Simulation summary

compound, symmetry, case, method, remark, ionization potential (IP) [eV]
Sr2PbO4-type manganese(II) orthogermanate, -, "(010)-oriented surface, 13.9 Å film", HSE06, not the ground state, 5.12
ZrSnS4, -, "neutral Zr vacancy in a sheet, 36-atom cell", HSE12s, doubtful, 7.08
ordered W0.4Mo0.6S0.4Se1.6, -, nanosheet, HSE06, -, 5.71
RhNbO4, I41md, "(110)-oriented surface, 11.9 Å film", WC, -, 6.44
ZnBi2F12, -, nanosheet, BEEF-vdW, -, 10.91
BaScAuSe3, P21/m, "(010) surface, 4.1 Å film", TASK, -, 5.42
MgHgZnTe3, Cm, "(010)-oriented surface, 8.9 Å film", PBEsol, -, 5.33
ScSCl, Pmmn, "nanosheet, 3 layers", LDA, -, 6.88
MnTa2F12, P-1, "nanosheet, 1 layer", SOGGA, -, 6.84
tin(IV) sulfide (SnS2), -, nanosheet, PBEsol, -, 6.73
ordered In0.5Al0.5P0.5Sb0.5, P3m1, "(11-20)-oriented surface, 6.4 Å film", HSE06@PBE, -, 5.51
ordered SnS0.5Te0.5, Pmc21, "(010)-oriented surface, 13.8 Å film", HISS, -, 5.10
cobalt phosphoselenide (CoPSe), Pbca, "(001)-oriented surface, 11.1 Å film", HSE06, -, 5.38
InAlNSb, P3m1, "(11-20)-oriented surface, 3.9 Å film", TM, -, 5.16
NaSrAs, F-43m, "(110)-oriented surface, 10.1 Å film", SOGGA, -, 3.54
monoclinic yttrium(III) oxide, -, "(001)-oriented surface, 14.0 Å film", r2SCAN, -, 2.56